Simulation summary

compound; case; theory; remark; result
reaction Rh(acac)(cod)* + O* → Rh(cyclo[CH2CH2CHCHCH2CHCHCH])(acac)* + OH* on Rh(111) precovered with 7.6 O per nm²; 1.57 nm² cell, acac: acetylacetonate, cod: 1,5-cyclooctadiene; harmonic transition-state theory on optB88-vdW//rev-vdW-DF2; "the same calculation in rev-vdW-DF2 missed its lab check on clean surfaces' barriers; the layer rearranges into a higher form than its reference, and a lower one may exist; the layer has a lower arrangement that the search missed; the search may have missed a lower arrangement of the layer; may be too fast, as any rise to the separated fragments isn't counted"; "log10 of the forward rate constant in site⁻¹ s⁻¹ at 200 °C and unit coverages -6.7; log10 of the forward rate constant in site⁻¹ s⁻¹ at 300 °C and unit coverages -3.4; log10 of the forward rate constant in site⁻¹ s⁻¹ at 400 °C and unit coverages -1.1"
the reaction PH3* → PH2* + H* on Al/Ru-terminated RuAl(110); -; harmonic transition-state theory on r2SCAN+rVV10//rev-vdW-DF2; "the same calculation in rev-vdW-DF2 missed its lab check on barriers; the saddle is mainly another motion than the bond's breaking; the slab's lower magnetic state isn't used"; "log₁₀ of the forward rate constant kf (s⁻¹) at 200 °C 11.5; log₁₀ of the forward rate constant kf (s⁻¹) at 300 °C 11.5; log₁₀ of the forward rate constant kf (s⁻¹) at 400 °C 11.6; common logarithm of the rate constant of the back reaction in s⁻¹ per site, at 300 °C and unit coverages 1.5; reactive sticking coefficient at 300 °C (log10) 0.0"
reaction Ir(cod)(Cp)* → Ir(Cp)* + cod* on Ir(211); cod: 1,5-cyclooctadiene; harmonic transition-state theory on RPBE//rev-vdW-DF2; "an adsorbate's ring lies on the surface, and has nearly left its metal; the barrier may be far too high, as the path may not begin at the reactant's lowest pose; only an estimate, as no saddle converged"; "log₁₀ of the forward rate constant kf (s⁻¹) at 200 °C -35.7; log₁₀ of the forward rate constant kf (s⁻¹) at 300 °C -26.7; log₁₀ of the forward rate constant kf (s⁻¹) at 400 °C -20.4"
elementary step N2H4* + I* ⟶ NH2NH* + HI* on I-precovered Mo(321) at 5.4 I per nm²; surface cell area 1.11 nm²; harmonic transition-state theory on RPBE//rev-vdW-DF2; the layer rearranges into a higher form than its reference, and a lower one may exist; "log10 of the forward rate constant in site⁻¹ s⁻¹ at 200 °C and unit coverages 4.4; log10 of the forward rate constant in site⁻¹ s⁻¹ at 300 °C and unit coverages 5.9; log10 of the forward rate constant in site⁻¹ s⁻¹ at 400 °C and unit coverages 7.1; common logarithm of the rate constant of the back reaction in s⁻¹ per site, at 300 °C and unit coverages 8.6"